First-principles data

aqueous equilibrium [Ag(CN)(H2O)2] + CN⁻ ⇌ [Ag(CN)2]⁻ + 2 H2O, ligand, in any protonation state: cyanide
functional: LC-ωPBE-D3(BJ)/SMD//B3LYP-D4 with no outer waters
remark: the same calculation in ωB97M-V/SMD missed its lab check; the method's mean absolute error on like measurements is 8.8 log units
log10 of the binding constant at 25 °C: 18.1

reaction of [Ga(NH$_{3}$)(H$_{2}$O)$_{5}$]³⁺ with NH$_{3}$ in water to yield [Ga(NH$_{3}$)$_{2}$(H$_{2}$O)$_{4}$]³⁺ and H$_{2}$O
functional: ωB97M-V/SMD//B3LYP-D4 with 12 explicit outer waters plus a DLPNO-CCSD(T) correction found without them
remark: the same calculation in ωB97M-V/SMD missed its lab check; the method's mean absolute error on like measurements is 2.3 log units
log10 of the binding constant at 25 °C: 4.8

reaction [Ni(H$_{2}$O)$_{6}$]²⁺ + C$_{4}$H$_{5}$NO$_{4}$²⁻ ⇌ [Ni(C$_{4}$H$_{5}$NO$_{4}$)(H$_{2}$O)$_{3}$] + 3 H$_{2}$O in aqueous solution, ligand, in any protonation state: iminodiacetate
functional: ωB97M-V/C-PCM//B3LYP-D4 with no outer waters
remark: the same calculation in ωB97M-V/SMD missed its lab check
log10 of the binding constant at 25 °C: 30.3

[Al(H$_{2}$O)$_{6}$]³⁺ + CHO$_{2}$⁻ ⇌ [Al(CHO$_{2}$)(H$_{2}$O)$_{5}$]²⁺ + H$_{2}$O in water, ligand, in any protonation state: formate
functional: ωB97M-V/SMD//B3LYP-D4 with no outer waters
remark: this method missed its lab check; the method's mean absolute error on like measurements is 8.1 log units
log10 of the binding constant at 25 °C: 11.4
standard Gibbs energy of reaction at 25 °C: -65.2 kJ/mol

reaction [Ni(H$_{2}$O)$_{6}$]²⁺ + C$_{3}$H$_{4}$N$_{2}$ ⇌ [Ni(C$_{3}$H$_{4}$N$_{2}$)(H$_{2}$O)$_{5}$]²⁺ + H$_{2}$O in aqueous solution, ligand, in any protonation state: imidazole
functional: LC-ωPBE-D3(BJ)/SMD//B3LYP-D4 with no outer waters
remark: the same calculation in ωB97M-V/SMD missed its lab check; the method's mean absolute error on like measurements is 8.8 log units
log10 of the binding constant at 25 °C: 7.0

the aqueous equilibrium [Ce(H2O)9]⁴⁺ + Cl⁻ ⇌ [CeCl(H2O)7]³⁺ + 2 H2O
functional: ωB97M-V/C-PCM//B3LYP-D4 with no outer waters
remark: the same calculation in ωB97M-V/SMD missed its lab check
log10 of the binding constant at 25 °C: 12.9

reaction of [In(H$_{2}$O)$_{6}$]³⁺ with CH$_{4}$N$_{2}$S in water to yield [In(CH$_{4}$N$_{2}$S)(H$_{2}$O)$_{5}$]³⁺ and H$_{2}$O, ligand, in any protonation state: thiourea
functional: ωB97M-V/SMD//B3LYP-D4 with 12 explicit outer waters
remark: this method missed its lab check; the method's mean absolute error on like measurements is 1.8 log units; a structure keeps a stray imaginary mode
log10 of the binding constant at 25 °C: 1.2
standard Gibbs energy of reaction at 25 °C: -7.0 kJ/mol

reaction [Co(H$_{2}$O)$_{6}$]²⁺ + C$_{3}$H$_{3}$N$_{2}$⁻ ⇌ [Co(C$_{3}$H$_{4}$N$_{2}$)(OH)(H$_{2}$O)$_{4}$]⁺ + H$_{2}$O in aqueous solution, ligand, in any protonation state: imidazole
functional: r2SCAN-D4/SMD//B3LYP-D4 with 12 explicit outer waters
remark: the same calculation in ωB97M-V/SMD missed its lab check; the method's mean absolute error on like measurements is 1.9 log units
log10 of the binding constant at 25 °C: 11.2

reaction of [Fe(H$_{2}$O)$_{6}$]³⁺ with C$_{3}$H$_{10}$N$_{2}$ in water to yield [Fe(C$_{3}$H$_{11}$N$_{2}$)(OH)(H$_{2}$O)$_{4}$]³⁺ and H$_{2}$O, ligand, in any protonation state: 1,3-diaminopropane
functional: ωB97M-V/SMD//B3LYP-D4 with 12 explicit outer waters
remark: this method missed its lab check; the method's mean absolute error on like measurements is 1.8 log units
log10 of the binding constant at 25 °C: 9.1
standard Gibbs energy of reaction at 25 °C: -51.9 kJ/mol

the aqueous equilibrium [Y(H2O)8]³⁺ + HPO4²⁻ ⇌ [Y(HPO4)(H2O)7]⁺ + H2O, ligand, in any protonation state: phosphate
functional: PBE0-D3(BJ)/SMD//B3LYP-D4 with 12 explicit outer waters
remark: the same calculation in ωB97M-V/SMD missed its lab check; the method's mean absolute error on like measurements is 2.2 log units
log10 of the binding constant at 25 °C: 9.3

the aqueous equilibrium [Mn(H2O)6]²⁺ + C2H8N2 ⇌ [Mn(C2H8N2)(H2O)4]²⁺ + 2 H2O, ligand, in any protonation state: ethylenediamine
functional: r2SCAN-D4/SMD//B3LYP-D4 with no outer waters
remark: the same calculation in ωB97M-V/SMD missed its lab check; the method's mean absolute error on like measurements is 8.8 log units
log10 of the binding constant at 25 °C: 8.5

reaction [InCl$_{2}$(H$_{2}$O)$_{4}$]⁺ + Cl⁻ ⇌ [InCl$_{3}$(H$_{2}$O)$_{3}$] + H$_{2}$O in aqueous solution
functional: ωB97M-V/C-PCM//B3LYP-D4 with no outer waters
remark: the same calculation in ωB97M-V/SMD missed its lab check
log10 of the binding constant at 25 °C: 9.4

reaction [Ni(H$_{2}$O)$_{6}$]²⁺ + H$_{2}$NSO$_{3}$⁻ ⇌ [Ni(H$_{2}$NSO$_{3}$)(H$_{2}$O)$_{5}$]⁺ + H$_{2}$O in aqueous solution, ligand, in any protonation state: sulfamate
functional: LC-ωPBE-D3(BJ)/SMD//B3LYP-D4 with no outer waters
remark: the same calculation in ωB97M-V/SMD missed its lab check; the method's mean absolute error on like measurements is 8.8 log units; a structure keeps a stray imaginary mode
log10 of the binding constant at 25 °C: 4.7

reaction [Co(H$_{2}$O)$_{6}$]²⁺ + H$_{2}$PO$_{4}$⁻ ⇌ [Co(H$_{2}$PO$_{4}$)(H$_{2}$O)$_{5}$]⁺ + H$_{2}$O in aqueous solution, ligand, in any protonation state: phosphate
functional: LC-ωPBE-D3(BJ)/SMD//B3LYP-D4 with no outer waters
remark: the same calculation in ωB97M-V/SMD missed its lab check; the method's mean absolute error on like measurements is 8.8 log units
log10 of the binding constant at 25 °C: 5.0

aqueous equilibrium [Ce(H2O)9]⁴⁺ + H3SiO4⁻ ⇌ [Ce(H3SiO4)(H2O)7]³⁺ + 2 H2O, ligand, in any protonation state: silicate
functional: ωB97M-V/C-PCM//B3LYP-D4 with no outer waters
remark: the same calculation in ωB97M-V/SMD missed its lab check
log10 of the binding constant at 25 °C: 37.0

[Ru(H$_{2}$O)$_{6}$]³⁺ + NO$_{2}$⁻ ⇌ [Ru(NO$_{2}$)(H$_{2}$O)$_{5}$]²⁺ + H$_{2}$O in water, ligand, in any protonation state: nitrite
functional: ωB97M-V/SMD//B3LYP-D4 with 12 explicit outer waters
remark: this method missed its lab check; the method's mean absolute error on like measurements is 1.8 log units
log10 of the binding constant at 25 °C: 8.2
standard Gibbs energy of reaction at 25 °C: -46.9 kJ/mol

the aqueous equilibrium [Fe(NH3)5(H2O)]³⁺ + NH3 ⇌ [Fe(NH3)6]³⁺ + H2O
functional: PBE0-D3(BJ)/SMD//B3LYP-D4 with 12 explicit outer waters
remark: the same calculation in ωB97M-V/SMD missed its lab check; the method's mean absolute error on like measurements is 2.2 log units
log10 of the binding constant at 25 °C: 3.5

ligand substitution in water ([Cu(H$_{2}$O)$_{4}$]⁺ + C$_{3}$H$_{2}$O$_{4}$²⁻ ⇄ [Cu(C$_{3}$H$_{2}$O$_{4}$)(H$_{2}$O)$_{2}$]⁻ + 2 H$_{2}$O), ligand, in any protonation state: malonate
functional: ωB97M-V/C-PCM//B3LYP-D4 with no outer waters
remark: the same calculation in ωB97M-V/SMD missed its lab check
log10 of the binding constant at 25 °C: 10.4

displacement of 2 H$_{2}$O from [Zn(H$_{2}$O)$_{6}$]²⁺(aq) by C$_{3}$H$_{3}$N$_{2}$⁻(aq) to form [Zn(C$_{3}$H$_{4}$N$_{2}$)(OH)(H$_{2}$O)$_{3}$]⁺(aq), ligand, in any protonation state: pyrazole
functional: PBE0-D3(BJ)/SMD//B3LYP-D4 with no outer waters
remark: the same calculation in ωB97M-V/SMD missed its lab check; the method's mean absolute error on like measurements is 8.8 log units
log10 of the binding constant at 25 °C: 14.8

reaction [Zn(NH$_{3}$)(H$_{2}$O)$_{5}$]²⁺ + NH$_{3}$ ⇌ [Zn(NH$_{3}$)$_{2}$(H$_{2}$O)$_{4}$]²⁺ + H$_{2}$O in aqueous solution
functional: ωB97M-V/SMD//B3LYP-D4 with 12 explicit outer waters
remark: this method missed its lab check; the method's mean absolute error on like measurements is 1.8 log units
log10 of the binding constant at 25 °C: 3.4
standard Gibbs energy of reaction at 25 °C: -19.2 kJ/mol

[Ga(H$_{2}$O)$_{6}$]³⁺(aq) + C$_{2}$H$_{6}$O$_{2}$(aq) ⇌ [Ga(C$_{2}$H$_{6}$O$_{2}$)(H$_{2}$O)$_{4}$]³⁺(aq) + 2 H$_{2}$O, ligand, in any protonation state: ethylene glycol
functional: PBE0-D3(BJ)/SMD//B3LYP-D4 with no outer waters
remark: the same calculation in ωB97M-V/SMD missed its lab check; the method's mean absolute error on like measurements is 8.8 log units
log10 of the binding constant at 25 °C: -0.7

the aqueous equilibrium [Cu(C3H4N2)(H2O)2]⁺ + C3H4N2 ⇌ [Cu(C3H4N2)2]⁺ + 2 H2O, ligand, in any protonation state: imidazole
functional: r2SCAN-D4/SMD//B3LYP-D4 with no outer waters
remark: the same calculation in ωB97M-V/SMD missed its lab check; the method's mean absolute error on like measurements is 8.8 log units
log10 of the binding constant at 25 °C: 7.8

reaction [Pt(H$_{2}$O)$_{4}$]²⁺ + C$_{2}$H$_{2}$N$_{3}$⁻ ⇌ [Pt(C$_{2}$H$_{3}$N$_{3}$)(OH)(H$_{2}$O)$_{2}$]⁺ + H$_{2}$O in aqueous solution, ligand, in any protonation state: 1,2,4-triazole
functional: ωB97M-V/SMD//B3LYP-D4 with no outer waters
remark: this method missed its lab check; the method's mean absolute error on like measurements is 8.1 log units
log10 of the binding constant at 25 °C: 27.2
standard Gibbs energy of reaction at 25 °C: -155.2 kJ/mol

formation of [Al(C$_{7}$H$_{3}$NO$_{4}$)(H$_{2}$O)$_{3}$]⁺ from [Al(H$_{2}$O)$_{6}$]³⁺ and C$_{7}$H$_{3}$NO$_{4}$²⁻ in aqueous solution with release of 3 H$_{2}$O, ligand, in any protonation state: dipicolinate
functional: DLPNO-CCSD(T)/CBS//B3LYP-D4 plus ωB97M-V/SMD solvation with no outer waters
remark: the same calculation in ωB97M-V/SMD missed its lab check; the method's mean absolute error on like measurements is 9.5 log units
log10 of the binding constant at 25 °C: 29.2

reaction of [Ga(C$_{2}$H$_{7}$NO)(H$_{2}$O)$_{4}$]³⁺ with C$_{2}$H$_{7}$NO in water to yield [Ga(C$_{2}$H$_{7}$NO)(C$_{2}$H$_{8}$NO)(OH)(H$_{2}$O)$_{2}$]³⁺ and H$_{2}$O, ligand, in any protonation state: ethanolamine
functional: LC-ωPBE-D3(BJ)/SMD//B3LYP-D4 with no outer waters
remark: the same calculation in ωB97M-V/SMD missed its lab check; the method's mean absolute error on like measurements is 8.8 log units
log10 of the binding constant at 25 °C: 10.2

complexation equilibrium [InCl(H$_{2}$O)$_{5}$]²⁺ + Cl⁻ ⇌ [InCl$_{2}$(H$_{2}$O)$_{4}$]⁺ + H$_{2}$O in water
functional: r2SCAN-D4/SMD//B3LYP-D4 with 12 explicit outer waters
remark: the same calculation in ωB97M-V/SMD missed its lab check; the method's mean absolute error on like measurements is 1.9 log units
log10 of the binding constant at 25 °C: 4.8

ligand exchange [Au(H$_{2}$O)$_{2}$]⁺ + C$_{2}$H$_{3}$N$_{3}$ → [Au(C$_{2}$H$_{3}$N$_{3}$)(H$_{2}$O)]⁺ + H$_{2}$O in water, ligand, in any protonation state: 1,2,4-triazole
functional: r2SCAN-D4/SMD//B3LYP-D4 with no outer waters
remark: the same calculation in ωB97M-V/SMD missed its lab check; the method's mean absolute error on like measurements is 8.8 log units
log10 of the binding constant at 25 °C: 11.6

aqueous equilibrium [Au(H2O)2]⁺ + C2O4²⁻ ⇌ [Au(C2O4)(H2O)]⁻ + H2O, ligand, in any protonation state: oxalate
functional: ωB97M-V/SMD//B3LYP-D4 with no outer waters
remark: this method missed its lab check; the method's mean absolute error on like measurements is 8.1 log units
log10 of the binding constant at 25 °C: 9.8
standard Gibbs energy of reaction at 25 °C: -55.9 kJ/mol

aqueous equilibrium [Cu(H2O)6]²⁺ + C2H4O7P2⁴⁻ ⇌ [Cu(C2H5O7P2)(OH)(H2O)2]²⁻ + 3 H2O, ligand, in any protonation state: 1-hydroxyethane-1,1-diphosphonate
functional: ωB97M-V/SMD//B3LYP-D4 with 12 explicit outer waters
remark: this method missed its lab check; the method's mean absolute error on like measurements is 1.8 log units
log10 of the binding constant at 25 °C: 14.6
standard Gibbs energy of reaction at 25 °C: -83.5 kJ/mol

[Ru(H$_{2}$O)$_{6}$]³⁺(aq) + C$_{2}$H$_{8}$N$_{2}$(aq) ⇌ [Ru(C$_{2}$H$_{8}$N$_{2}$)(H$_{2}$O)$_{4}$]³⁺(aq) + 2 H$_{2}$O, ligand, in any protonation state: ethylenediamine
functional: r2SCAN-D4/SMD//B3LYP-D4 with no outer waters
remark: the same calculation in ωB97M-V/SMD missed its lab check; the method's mean absolute error on like measurements is 8.8 log units
log10 of the binding constant at 25 °C: 29.5

reaction [Ca(H$_{2}$O)$_{9}$]²⁺ + C$_{2}$O$_{4}$²⁻ ⇌ [Ca(C$_{2}$O$_{4}$)(H$_{2}$O)$_{6}$] + 3 H$_{2}$O in aqueous solution, ligand, in any protonation state: oxalate
functional: r2SCAN-D4/SMD//B3LYP-D4 with no outer waters
remark: the same calculation in ωB97M-V/SMD missed its lab check; the method's mean absolute error on like measurements is 8.8 log units
log10 of the binding constant at 25 °C: 12.0

aqueous equilibrium [Ce(H2O)9]⁴⁺ + NH3 ⇌ [Ce(NH3)(H2O)8]⁴⁺ + H2O
functional: r2SCAN-D4/SMD//B3LYP-D4 with 12 explicit outer waters
remark: the same calculation in ωB97M-V/SMD missed its lab check; the method's mean absolute error on like measurements is 1.9 log units
log10 of the binding constant at 25 °C: 1.0